According to LDA, an ultrathin sheet of PbBr₂ (P3m1, no. 156) (4-layer-thick film) (remark: doubtful) has an ionisation energy of 6.93 eV.
At the PBE level, a Ta(001) slab (Im3̄m, no. 229) (16.6 Å thick film) shows a specific surface energy of 2.50 J m-2. When Ta (bcc, Im-3m) is measured, the mean surface energy is 2.9 J/m² (best value, extrapolated to 0 K).